Computed values

| Crystal | Symmetry | Case | Functional | Mean distance to the nearest neighbour [Å] | Distance between the film's outermost nuclei [Å] | Shortest distance between two atoms [Å] |
|---|---|---|---|---|---|---|
| Rh3W(0001) surface | P6_3/mmc, No. 194 | 8.8 Å thick | DFT-PBE | 2.599 | 6.543 | 2.588 |